With HSE06@PBE, we obtain for CSi7 (space group I-42m, no. 121) a calculated smallest direct gap of 0.968 eV.
Calculations on AlBNP (space group P3m1) with GW (G₀W₀@PBE) yield a calculated smallest direct gap of 2.256 eV.
With DFT (PBEsol), we obtain for NbP (space group I41md) (+1.5% biaxial strain in the (100) plane) a lowest optical phonon at the zone centre (negative if imaginary) of 182.1 cm⁻¹.
Calculations on RuAl3 (space group Cmmm) (on the lattice of AgAl3) with DFT (PBE) yield a density of states within about 0.2 eV of the Fermi level of 0.782 states/eV per atom, a spin polarisation near the Fermi level of -20.01 % and a largest spin moment on one atom of 0.229 μB.
With AM05, we obtain for Sc2AlN3 (space group Immm, no. 71) a hole mass (harmonic mean over directions) of 0.393 m_e.
With PBE0@PBE, we obtain for AlGaSnO5 (space group P2/m, no. 10) a calculated smallest direct gap of 4.550 eV.
Calculations on CuAu-I Ga0.5Al0.5As with SCAN yield a volume of 22.8 Å³/atom.
Calculations on GaB3N2Sb2 (space group Pmm2, no. 25) with rev-vdW-DF2 yield a volume of 16.5 Å³/atom.
With SevenNet-0 (machine-learned potential), we obtain for FePt2Ni9 (space group Cmmm, no. 65) a formation energy of -0.01 eV/atom.
Calculations on Ta9Co2S6 (space group P-62m, no. 189) ((0001) in-plane biaxial strain of +1.5%) with DFT (PBEsol) yield a calculated band gap of 0.00 eV.
Calculations on ordered Ca0.5Sr0.5PbO3 (space group P4/mmm, no. 123) with SCAN (remark: doubtful: it includes the strain energy of another functional's geometry) yield a formation energy of -1.74 eV/atom.
With DFT-LDA, we obtain for ordered Cd0.5Zn0.5S0.5Se0.5 (space group Cm, no. 8) a hole mass (harmonic mean over directions) of 0.258 m_e.
With DFT (PBEsol), we obtain for rhombohedral BaTiO3 (space group R3m, no. 160) (under uniaxial strain of -1.6% in the [0001] direction) a calculated band gap of 2.16 eV. As measured, BaTiO3 (P4mm) has a band gap of 3.3 eV (n-type).
Calculations on MnCoNi6 (space group Pmm2, no. 25) with MEAM (force field) yield a volume of 11.2 Å³/atom.
With DFT (PBEsol), we obtain for a sheet of Zr4S5Se3 (+0.8% biaxial strain in its plane) an electron affinity of 5.27 eV.
Calculations on Rb2CdHfSe4 (space group P-6m2, no. 187) with SCAN yield a density of states within about 0.2 eV of the Fermi level of 0.513 states/eV per atom.
Calculations on MgV2O6 (space group C2/m, no. 12) with LAK yield an electron effective mass of 2.92 m_e.
Calculations on Pd2SnGe (space group Pmn21) (-3% uniaxial strain along [100]) with rVV10 yield a volume of 18.8 Å³/atom.
Calculations on ordered Mg0.5Hg0.25Zn0.25O (space group P4mm, no. 99) with DFT-LDA (remark: doubtful) yield a density of states within about 0.2 eV of the Fermi level of 0.051 states/eV per atom.
With PBE+D3(BJ), we obtain for ordered In0.5Ga0.5Te (space group P-6m2, no. 187) ((0001) in-plane biaxial strain of +0.8%) a volume of 32.8 Å³/atom.
Calculations on ordered GaP0.75Sb0.25 (space group Amm2, no. 38) (at the lattice parameters of In4P3Sb) with GFN1-xTB (tight binding) yield a shear modulus (Hill average) of 25.27 GPa, a Young's modulus (Hill average) of 58.38 GPa, a Poisson's ratio (Hill average) of 0.155, a longitudinal speed of sound in a polycrystal of 4.130 km/s, a transverse speed of sound in a polycrystal of 2.638 km/s and an elastic Debye temperature of 283.5 K.
Calculations on Pb3ZrNb2O9 (space group P4mm, no. 99) (under uniaxial strain of +0.8% in the [001] direction) with DFT (PBEsol) yield a density of states within about 0.4 eV of the Fermi level of 0.290 states/eV per atom, an energy relative to the unstrained cell of 0.568 meV/atom and a uniaxial stress, positive in tension of 1.730 GPa.
Calculations on BiVO4 (space group Cmmm) with r2SCAN meta-GGA yield a formation energy of -1.80 eV/atom.
Calculations on Cu2InScO4 (space group P-3m1, no. 164) (at the lattice parameters of Cu2InAlO4) with r²SCANh yield a calculated band gap of 1.90 eV.